| compound | system | theory | Rh-N distance (bond that the reaction breaks) [Å] | Rh-N Mayer bond order (bond that the reaction breaks) | Al-Cl distance (bond that the reaction breaks) [Å] | Al-Cl Mayer bond order (bond that the reaction breaks) | Rh-Cl distance (bond that the reaction forms) [Å] | Rh-Cl Mayer bond order (bond that the reaction forms) |
|---|---|---|---|---|---|---|---|---|
| intermediate of the gas-phase ligand exchange Rh(Me-amd)(CO)2 + AlCl3 → RhCl(CO)2 + Al(Me-amd)Cl2 | singlet, with both the old and the new bonds; Me-amd: N,N'-dimethylacetamidinate | ωB97X-D3(BJ) | 2.06 | 0.43 | 2.23 | 0.75 | 2.40 | 0.53 |